formula  case  theory  remark  Hf 4f chemical shift with respect to HfF4 vapour (solid's binding energy from the Fermi level, vapour's from the vacuum level) [eV]
W(110)/a-HfO2/W(110) stack with 6.2 extra O atoms per nm²  Hf atom (bonded to 6 O at 2.04 to 2.43 Å; 3.2 Å into the amorphous HfO2 from the electrode's outer plane) in a stack  PBEsol ΔSCF on r²SCAN geometries  atoms' shifts narrowly missed their lab check; one small model of the interface; the stack has a lower, rebuilt form; a final state screened by an electron from the metal, up to 1 eV under the poorly screened one; the oxide's binding energies are probably too high  -8.28